1. Cs5TaO4Cl2 (Amm2): r2SCAN+rVV10 Cl 3p orbital occupancy per atom 5.8, band center ε_3p − E_VBM of occupied Cl states -1.13 eV
2. Ca2AlGe (Amm2): r2SCAN meta-GGA Al 3p orbital occupancy per atom 2.8, band center ε_3p − E_F of occupied Al states -1.85 eV, Ge 4s orbital occupancy per atom 1.5, band center ε_4s − E_F of occupied Ge states -8.24 eV, Ge 4p orbital occupancy per atom 3.8, band center ε_4p − E_F of occupied Ge states -2.02 eV
3. Ba2MgAlTe5 (Cmc2_1): r2SCAN+rVV10 Ba 5p orbital occupancy per atom 6.0, band center ε_5p − E_F of occupied Ba states -12.63 eV, Al 3p orbital occupancy per atom 1.9, Te 5s orbital occupancy per atom 1.8, band center ε_5s − E_F of occupied Te states -10.04 eV, Te 5p orbital occupancy per atom 5.0
4. Sc3ZrAg2 (P4/mmm): r2SCAN meta-GGA Sc 3d orbital occupancy per atom 1.8, band center ε_3d − E_F of occupied Sc states -1.38 eV, Zr 4d orbital occupancy per atom 3.3, band center ε_4d − E_F of occupied Zr states -1.01 eV, Ag 4d orbital occupancy per atom 9.7, band center ε_4d − E_F of occupied Ag states -5.37 eV
5. AuSbOSe (P2_1): r2SCAN meta-GGA Au 5d orbital occupancy per atom 9.6, band center ε_5d − E_VBM of occupied Au states -2.91 eV, Sb 5s orbital occupancy per atom 1.7, band center ε_5s − E_VBM of occupied Sb states -7.60 eV, Sb 5p orbital occupancy per atom 1.8, band center ε_5p − E_VBM of occupied Sb states -4.00 eV
6. Rb3Cd2ZnF9 (P-3m1): r2SCAN meta-GGA F 2p orbital occupancy per atom 5.8, band center ε_2p − E_VBM of occupied F states -2.22 eV
7. Na2CeUTe4 (P2/m): r2SCAN+rVV10 Ce 5d orbital occupancy per atom 1.8, Ce 4f orbital occupancy per atom 1.2, band center ε_4f − E_VBM of occupied Ce states -0.50 eV, U 6d orbital occupancy per atom 2.0, U 5f orbital occupancy per atom 3.2, band center ε_5f − E_VBM of occupied U states -0.23 eV
8. W5Mo6Cr (Immm): r2SCAN meta-GGA W 5d orbital occupancy per atom 4.8, band center ε_5d − E_F of occupied W states -3.10 eV, Mo 4d orbital occupancy per atom 5.2, band center ε_4d − E_F of occupied Mo states -3.03 eV, Cr 3d orbital occupancy per atom 5.0, band center ε_3d − E_F of occupied Cr states -2.23 eV
9. V4O7F5 (P1): r2SCAN+U V 3d orbital occupancy per atom 2.8, band center ε_3d − E_VBM of occupied V states -4.53 eV, O 2p orbital occupancy per atom 4.6, band center ε_2p − E_VBM of occupied O states -3.62 eV, F 2p orbital occupancy per atom 5.6, band center ε_2p − E_VBM of occupied F states -4.46 eV
10. Ba2Sr4As3O2 (I4/mmm): r2SCAN+rVV10 O 2p orbital occupancy per atom 5.4, band center ε_2p − E_F of occupied O states -2.23 eV
11. GeAsP (P1): r2SCAN+rVV10 Ge 4s orbital occupancy per atom 1.5, band center ε_4s − E_VBM of occupied Ge states -8.32 eV, Ge 4p orbital occupancy per atom 2.5, band center ε_4p − E_VBM of occupied Ge states -3.96 eV, As 4s orbital occupancy per atom 1.7, band center ε_4s − E_VBM of occupied As states -10.89 eV
12. LiInPaCl6 (P-31c): r2SCAN+rVV10 In 5s orbital occupancy per atom 1.9, band center ε_5s − E_VBM of occupied In states -3.11 eV, In 5p orbital occupancy per atom 0.7, Pa 6d orbital occupancy per atom 2.1, Pa 5f orbital occupancy per atom 1.8, band center ε_5f − E_VBM of occupied Pa states -1.56 eV